Sr₂La₃Si₇ (space group P6̄2m) / r²SCAN / lightness (L*): 76 / colour parameter a*: -2 / colour coordinate b*: 6 / chroma in the CIE L*a*b* colour space: 6
Mg₄PdPt₁₅ (space group P4/mmm) / r²SCAN / lightness (L*): 85 / colour parameter a*: 1 / colour coordinate b*: 3 / chroma in the CIE L*a*b* colour space: 3
CaInTe₂ (space group P4/mmm) / r2SCAN+rVV10 / lightness (L*): 66 / colour parameter a*: -1 / colour coordinate b*: 7 / chroma in the CIE L*a*b* colour space: 7
AuSn2Sb (space group R3m) / r2SCAN+rVV10 / lightness (L*): 89 / colour parameter a*: 2 / colour coordinate b*: 1 / chroma in the CIE L*a*b* colour space: 3
Ag2Zn (space group C2/c) / r²SCAN / lightness (L*): 94 / colour parameter a*: 0.00 / colour coordinate b*: 5 / chroma in the CIE L*a*b* colour space: 5
CaLa4S5 (space group I4/m) / r2SCAN+rVV10 / lightness (L*): 52 / colour parameter a*: 29 / colour coordinate b*: 12 / chroma in the CIE L*a*b* colour space: 31
ThCr2B6 (space group Immm) / r²SCAN / lightness (L*): 78 / colour parameter a*: 0.00 / colour coordinate b*: 5 / chroma in the CIE L*a*b* colour space: 5
CaLaPtGe₂ (space group C2/m) / r²SCAN / lightness (L*): 71 / colour parameter a*: 1 / colour coordinate b*: 1 / chroma in the CIE L*a*b* colour space: 1
Sr₆RhIr (space group C2/m) / r2SCAN+rVV10 / lightness (L*): 76 / colour parameter a*: -1 / colour coordinate b*: 9 / chroma in the CIE L*a*b* colour space: 9
Ca₃Ga₂Al₃ (space group P6₃/mmc) / r²SCAN / lightness (L*): 81 / colour parameter a*: -5 / colour coordinate b*: 2 / chroma in the CIE L*a*b* colour space: 5
Mn₃Co (space group Cmcm) / r²SCAN / lightness (L*): 79 / colour parameter a*: 2 / colour coordinate b*: -3 / chroma in the CIE L*a*b* colour space: 4
CaCu₁₂ (space group I4/mmm) / r²SCAN / lightness (L*): 83 / colour parameter a*: 3 / colour coordinate b*: 5 / chroma in the CIE L*a*b* colour space: 6
Y8As3PTe3 (space group R-3m) / r2SCAN+rVV10 / lightness (L*): 56 / colour parameter a*: 6 / colour coordinate b*: -10 / chroma in the CIE L*a*b* colour space: 12
Y₄BiSb₂As (space group P2/m) / r2SCAN+rVV10 / lightness (L*): 68 / colour parameter a*: 1 / colour coordinate b*: 1 / chroma in the CIE L*a*b* colour space: 2
Au2ZnGa (space group P4/mmm) / r²SCAN / lightness (L*): 90 / colour parameter a*: 0.00 / colour coordinate b*: 3 / chroma in the CIE L*a*b* colour space: 3
Ti₃IrAl₂N (space group Fd3̄m) / r²SCAN / lightness (L*): 76 / colour parameter a*: 1 / colour coordinate b*: 5 / chroma in the CIE L*a*b* colour space: 5